Computed values

1. InAlGa2P2Sb2 [P1]: DFT-PBEsol formation energy -0.22 eV/atom